Simulation summary

When Ge2Si in Pmn21 is calculated with LDA, the bulk modulus is 82 GPa.
We ran EAM (force field) on orthorhombic Fe₂PtNi in Cmmm, orthorhombic and found that its shear modulus (Hill average) is 49.35 GPa, its Young's modulus (Hill average) is 135.1 GPa, its Poisson's ratio (Hill average) is 0.369, its longitudinal speed of sound in a polycrystal is 4.300 km/s, its transverse speed of sound in a polycrystal is 1.960 km/s and its elastic Debye temperature is 288.8 K.
When tetragonal AlCu in P4/mmm, tetragonal (-0.75% [110] uniaxial strain) is calculated with PET-OMat-S (machine-learned potential), the lowest optical phonon at the zone centre (negative if imaginary) is 209.4 cm⁻¹.
When trigonal MgCd₅O₆ in P3m1, trigonal is calculated with PBE, the density is 5.849 g/cm³, the mean distance to the nearest neighbour is 2.160 Å, the lattice constant a is 3.590 Å, the lattice constant c is 17.36 Å and the mean distance from the Cd site to its 4 nearest neighbours is 2.211 Å.
When Ni3B in Pnma (at 3 GPa) is calculated with r2SCAN, the density of states within about 0.4 eV of the Fermi level is 0.823 states/eV per atom.
We ran r2SCAN on trigonal BeZn₂SSe₂ in P3m1, trigonal and found that its energy of formation is -0.87 eV/atom.
We ran PBEsol on tetragonal HfZrS₄ in I-4m2, tetragonal and found that its density is 4.843 g/cm³, its mean distance to the nearest neighbour is 2.508 Å, its lattice constant a is 5.021 Å, its lattice constant c is 10.83 Å and its mean distance from the S site to its 3 nearest neighbours is 2.517 Å.
When rhombohedral Mg₂GeSiO₆ in R3, rhombohedral is calculated with PBE, the volume is 9.6 Å³/atom.
We ran PBE on rhombohedral Ge₃Si₃N₈ in R-3m, rhombohedral and found that its computed band gap is 1.66 eV.
When PbSi7C8 in Pm is calculated with r2SCAN, the density is 4.640 g/cm³, the mean distance to the nearest neighbour is 1.896 Å, the lattice constant a is 5.473 Å, the lattice constant b is 3.148 Å, the lattice constant c is 10.38 Å and the β of the conventional cell is 90.01 °.
When trigonal In₃AlGa₂N₆ in P31m, trigonal (+1.5% [0001] uniaxial strain) is calculated with GFN1-xTB (tight binding), the energy relative to the unstrained cell is 1.364 meV/atom and the uniaxial stress, positive in tension is 1.950 GPa.
When tetragonal Sc₂InN₃ in I4/mmm, tetragonal ((001) biaxial strain, ε_∥ = -1.5%, ε_⊥ = 0) is calculated with HSE03, the computed smallest direct gap is 1.403 eV.
When monoclinic Sc₃Y₃AlN₇ in Cm, monoclinic is calculated with PET-MAD-S 1.6 (machine-learned potential) (remark: without LO-TO splitting), the top optical phonon is 645 cm-1.
When orthorhombic BaTiO₂S in Pmm2, orthorhombic is calculated with r2SCAN, the computed smallest direct gap is 1.834 eV.
When rhombohedral CdSnSb₂ in R3m, rhombohedral is calculated with PET-OMAD-S (machine-learned potential), the bulk modulus is 41 GPa.
We ran PBEsol+D3(BJ) on rhombohedral In₃GaP₄ in R3m, rhombohedral (-1.6% (0001) biaxial strain) and found that its volume is 23.3 Å³/atom.